Computed values

[r2SCAN+rVV10] tetragonal (P42/nmc) phase of Hf₀.₅Zr₀.₅O₂ doped with Dy on 12.5% of cation sites, with 3.12% of the O sites vacant for charge compensation, unstressed, disorder represented by a single Hf₁₄Zr₁₄Dy₄O₆₂ quasirandom cell (remark: the tetragonal cell is distorted, and is tetragonal only on average; nearer to cubic than to tetragonal): Born effective charge Z* of Dy (average) = 4.02 e, Born effective charge Z* of Hf (average) = 5.24 e, Born effective charge Z* of Zr (average) = 5.35 e, Born effective charge Z* of O (average) = -2.65 e
[r2SCAN+rVV10] tetragonal (P42/nmc) phase of HfO₂ doped with Dy on 18.8% of cation sites, with 4.69% of the O sites vacant for charge compensation, unstressed, disorder represented by a single Hf₂₆Dy₆O₆₁ quasirandom cell (remark: the tetragonal cell is distorted, and is tetragonal only on average; nearer to cubic than to tetragonal): Born effective charge Z* of Dy (average) = 3.98 e, Born effective charge Z* of Hf (average) = 5.21 e, Born effective charge Z* of O (average) = -2.61 e